{"compound": "monoclinic ZrO₂", "space_group": "P2₁/c, no. 14", "system": "(C_{O}–Mg_{Zr}) defect complex, charge +1, spin 1/2, on the O site with 3 Zr at a mean 2.09 Å, about C1 symmetry, nucleus: Zr with 7 O at 2.05 to 2.30 Å, 3.0 Å from the atom with the most spin", "method": "PBEsol on HSE06 geometries", "remark": "this charge is never the stable one; the isotropic part lacks core polarization", "⁹¹Zr anisotropic hyperfine coupling constant b (A∥ = a + 2b) [MHz]": -3.75}